We ran transition-state theory on rev-vdW-DF2//r2SCAN+rVV10 (no better than guessing on published processes) on the initial uptake of tetrakis(ethylmethylamido)hafnium after the inhibitor trimethoxy(propyl)silane (100 Pa; a layer with a one-molecule gap in each cell wherever it stays) on uncovered W(110) vs. NH2/NH-terminated amorphous Si3N4 (4.3 and 4.3 per nm² respectively) (p_precursor = 10 Pa) (remark: this method missed its lab check on sticking probabilities; first steps on ideal surfaces, not a film's selectivity; one patch of a glass that a learned potential made; the slab has a lower form; this approach missed its lab check on selectivity) and found that its log10 of the ratio of the uptake rate on W(110) to that on Si3N4 at 150 °C is -0.9.